First-principles data

Compound, Symmetry, System, Functional, Calculated Kane energy of the transition across the least direct gap [eV]
Ga5O6N, C2/m, "gap: G0W0, wavelength: 589, thickness: 500", r²SCAN+rVV10, 1.36
Ca9CdO10, Cmmm, "gap: HSE06, wavelength: 589, thickness: 500", DFT (r2SCAN), 1.15
Li11CuZr4Nb4Te8O48, P1, "gap: HSE06, wavelength: 589, thickness: 500", DFT (r2SCAN), 0.01
Bi12RuO20, R3, "gap: HSE06, wavelength: 589, thickness: 500", DFT (r2SCAN), 0.11
AuRhS2, R-3m, "gap: HSE06, wavelength: 589, thickness: 500", r²SCAN+rVV10, 1.45
H2SiCO, Cmc2_1, "gap: G0W0, wavelength: 193, thickness: 500", r²SCAN+rVV10, 0.64
Ca2CuAlO3S, P4/nmm, "gap: HSE06, wavelength: 589, thickness: 500", DFT (r2SCAN), 1.31
CaMgBiI, P-3m1, "gap: HSE06, wavelength: 589, thickness: 500", r²SCAN+rVV10, 0.00